formula, space group, case, functional, remark, result
Gd3CuGeS7, P63, at 300 K, DFT (r2SCAN), -, cubic forces at classical thermal displacements percent of harmonic 17; four phonon percent of heat carrying phonons scattering 8; tunnelling percent of conductivity 8
Y2ZnS4, Fd-3m, -, DFT (r2SCAN), -, mean phonon frequency (Y) 151 cm-1; mean phonon frequency (Zn) 127 cm-1; mean phonon frequency (S) 232 cm-1
YCuS2, Pnma, -, r2SCAN + SOC, -, undoped Seebeck coefficient (900 K) -425 μV/K
Cu3Mg2SbO6, R-3c, -, r2SCAN + SOC, "The undoped crystal's own electrons and holes change the coefficient by 10 μV/K or more up to 10¹⁸ per cm³ at 900 K, and the second set's often at heavier doping and lower temperature too. Those values hang on the gap, and on giving electrons and holes the same relaxation time. r2SCAN usually makes a gap too narrow. HSE06 gives these bands a gap of 2.50 eV", undoped Seebeck coefficient (900 K) -493 μV/K